At the revTPSS level, Al2 Au2 C3 (space group R3m, rhombohedral) shows an average DOS within approximately ±0.2 eV of the Fermi level of 0.414 states/eV per atom.

At the HSE06 level, C3 N6 Y2 (space group R3̄c, rhombohedral) (biaxial ε_∥ = +1.2%, (0001) plane) shows a lattice strain Δd/d_0 of the (0001) planes of -0.633 %.